Simulation summary

With r2SCAN+rVV10, we obtain for an inhibitor layer of benzotriazole (bound by benzotriazole → C6H5N3*) on clean tungsten (110) surface (1.48 nm² supercell, coverage of 0.7 molecules/nm²) (remark: sensitive to the site) a fraction of surface area covered by the molecules' vdW spheres of 0.30, a maximum opening diameter of 7.4 Å and a mean height of the topmost atoms of the molecules above the surface of 2.9 Å.